DFT results

Formula & Space group & System & Functional & Remark & Highest Γ-point phonon frequency [1/cm] \\
\hline
SiH₃I & Pmn2₁, No. 31 & under 3 GPa pressure & rVV10 & without LO-TO splitting & 2225 \\
PbGe₂Si₅ & I-42m, No. 121 & - & PBEsol & without LO-TO splitting & 481 \\